Computed values

## aqueous [Nb(O₂)₂(OH)(H₂O)₃] complex, dodecahedral, singlet, ligand bound by 4 O; ligand, in any protonation state: peroxide
B3LYP-D4/C-PCM with 12 explicit outer waters results
average Nb–O(ligand) bond length: 1.995 Å
Nb–O(H) bond length (avg.): 2.007 Å
mean Nb–O(H2O) bond length: 2.218 Å
number of hydrogen bonds accepted from the solute by outer-shell water molecules: 7
number of H-bonds accepted from outer-shell waters: 4